DFT results

crystal, system, theory, Bader charge of the La atom [e], sum of the Bader charges of the ligands [e], outward displacement Δz of the lanthanum atom [Å], smallest bond length linking the lanthanum atom to the surface [Å], residual coordination number of the La atom to the surface
LaF₃(0001), "top La atom (originally bonded to 9 F) carrying 3 C2H5 (the surface has 3 F fewer), periodic surface cell, 1.33 nm² in area", r²SCAN+rVV10, 2.19, -1.81, 0.51, 2.44, 6